The reaction O-[C3H9Si]* + MoO2Cl2 → O-MoO2Cl* + [C3H9Si]Cl at a full inhibitor layer of hexamethyldisilazane (bound by SiMe3(NHSiMe3) + H* → SiC3H9* + SiC3H11N; 2.7 per nm²), less one molecule per cell, on amorphous Al2O3 with 7.2 OH per nm² (1.11 nm² cell) was studied in r²SCAN+rVV10 (remark: one patch of a glass that a learned potential made; the slab has a lower form), where its Si–Cl distance of the forming or breaking bond in the activated complex equals 2.38 Å, its Mo–O distance of the forming or breaking bond in the activated complex equals 1.94 Å, its Si–O distance of the forming or breaking bond in the activated complex equals 2.08 Å and its Mo–Cl distance of the forming or breaking bond in the activated complex equals 2.56 Å.
The reaction O-[C5H13O2Si]* + MoCl5 → O-MoCl4* + [C5H13O2Si]Cl at a full inhibitor layer of trimethoxy(propyl)silane (bound by Si(nPr)(OMe)3 + H* → SiC5H13O2* + CH4O; 2.8 per nm²) on amorphous SiO2 with 4.1 OH per nm² (1.45 nm² cell) was studied in r²SCAN+rVV10 (remark: an unconfirmed saddle; one patch of a glass that a learned potential made; the slab has a lower form), where its Si–Cl distance of the forming or breaking bond in the activated complex equals 3.29 Å, its Mo–O distance of the forming or breaking bond in the activated complex equals 2.02 Å, its Si–O distance of the forming or breaking bond in the activated complex equals 2.38 Å and its Mo–Cl distance of the forming or breaking bond in the activated complex equals 2.33 Å.